1. MnGe2I6 in C2/m, on the lattice of MgGe2I6: rVV10 net magnetic moment μ 0.56 μB/atom
2. orthorhombic copper germanate, -1.5% uniaxial strain along [010], other dimensions held: TASK (remark: not the ground state) net magnetic moment μ 0.20 μB/atom
3. Cd2Zn3S2Te3 in R3m, at 1.5 GPa: HSE06 volume change -2.757 %
4. iron manganese boride FeMn3B2 in Fmm2, +1% biaxial strain in the (001) plane: PBEsol (remark: without LO-TO splitting) ω_max(Γ) 628 cm-1